crystal  symmetry  functional  result
monoclinic NiSi3  P21/m  r2SCAN  ωp 4.64 eV; Fermi velocity vF (rms) 6.26 ×10⁵ m/s; ρ0λ product 15.2 ×10⁻¹⁶ Ω m²; minimum plasma energy ħω_p 4.06 eV; ħω_p (max) 5.06 eV; resistivity × MFP along the best axis 13.4 ×10⁻¹⁶ Ω m²
cubic SrCa3Au  Pm-3m  r2SCAN  ωp 3.21 eV; Fermi velocity vF (rms) 5.57 ×10⁵ m/s; ρ0λ product 27.7 ×10⁻¹⁶ Ω m²; spin polarization P of the electric current 7 %
tetragonal CuGa3  P4/mmm  r2SCAN  ωp 9.76 eV; Fermi velocity vF (rms) 13.9 ×10⁵ m/s; ρ0λ product 7.64 ×10⁻¹⁶ Ω m²; minimum plasma energy ħω_p 8.02 eV; ħω_p (max) 10.52 eV; resistivity × MFP along the best axis 6.77 ×10⁻¹⁶ Ω m²
monoclinic AuSi  C2/m  r2SCAN  ωp 4.58 eV; Fermi velocity vF (rms) 9.69 ×10⁵ m/s; ρ0λ product 25.2 ×10⁻¹⁶ Ω m²; minimum plasma energy ħω_p 3.18 eV; ħω_p (max) 5.81 eV; resistivity × MFP along the best axis 16.1 ×10⁻¹⁶ Ω m²
Sr2RhAs2  C2/m  r²SCAN+rVV10  ωp 2.92 eV; Fermi velocity vF (rms) 3.92 ×10⁵ m/s; ρ0λ product 24.5 ×10⁻¹⁶ Ω m²; minimum plasma energy ħω_p 1.48 eV; ħω_p (max) 4.38 eV; resistivity × MFP along the best axis 11.5 ×10⁻¹⁶ Ω m²
tetragonal La2Pt4Ga3Bi  P-4m2  r2SCAN  ωp 4.35 eV; Fermi velocity vF (rms) 5.47 ×10⁵ m/s; ρ0λ product 14.8 ×10⁻¹⁶ Ω m²; minimum plasma energy ħω_p 2.23 eV; ħω_p (max) 5.08 eV; resistivity × MFP along the best axis 10.8 ×10⁻¹⁶ Ω m²
trigonal Ba3Ca2Au4Zn2  P-3m1  r2SCAN  ωp 3.04 eV; Fermi velocity vF (rms) 4.56 ×10⁵ m/s; ρ0λ product 26.7 ×10⁻¹⁶ Ω m²; minimum plasma energy ħω_p 2.54 eV; ħω_p (max) 3.26 eV; resistivity × MFP along the best axis 24.4 ×10⁻¹⁶ Ω m²
orthorhombic FeIr2  Cmcm  r2SCAN  ωp 4.35 eV; Fermi velocity vF (rms) 3.38 ×10⁵ m/s; ρ0λ product 10.0 ×10⁻¹⁶ Ω m²; minimum plasma energy ħω_p 2.86 eV; ħω_p (max) 6.23 eV; resistivity × MFP along the best axis 5.66 ×10⁻¹⁶ Ω m²
tetragonal Ca2IrAgN  P4/mmm  r2SCAN  ωp 4.78 eV; Fermi velocity vF (rms) 6.90 ×10⁵ m/s; ρ0λ product 15.6 ×10⁻¹⁶ Ω m²; minimum plasma energy ħω_p 2.98 eV; ħω_p (max) 7.14 eV; resistivity × MFP along the best axis 7.36 ×10⁻¹⁶ Ω m²
tetragonal Y4AgZn3  P4/mmm  r2SCAN  ωp 3.62 eV; Fermi velocity vF (rms) 3.69 ×10⁵ m/s; ρ0λ product 15.0 ×10⁻¹⁶ Ω m²; minimum plasma energy ħω_p 3.29 eV; ħω_p (max) 3.78 eV; resistivity × MFP along the best axis 14.1 ×10⁻¹⁶ Ω m²
Zr6MnSi2  P-62m  r2SCAN  ωp 2.50 eV; Fermi velocity vF (rms) 2.25 ×10⁵ m/s; ρ0λ product 19.3 ×10⁻¹⁶ Ω m²; minimum plasma energy ħω_p 1.97 eV; ħω_p (max) 3.31 eV; resistivity × MFP along the best axis 11.1 ×10⁻¹⁶ Ω m²
orthorhombic MnNi14Zn  Amm2  r2SCAN  ωp 5.35 eV; Fermi velocity vF (rms) 3.46 ×10⁵ m/s; ρ0λ product 8.32 ×10⁻¹⁶ Ω m²; minimum plasma energy ħω_p 4.94 eV; ħω_p (max) 5.67 eV; resistivity × MFP along the best axis 6.71 ×10⁻¹⁶ Ω m²